RPBE on r²SCAN+rVV10 geometries gives a short-circuited Pt(001)/PbTiO3(001)/Pt(001) capacitor with a tetragonal P4mm film (monodomain ferroelectric of 17 cation planes with PbO terminations, biaxially strained by -1%, fcc platinum epitaxially strained to it, atomically sharp interfaces) (remark: not checked against measurements) an out-of-plane electric field E_z inside the film (negative if antiparallel to P) of -1.2 MV/cm.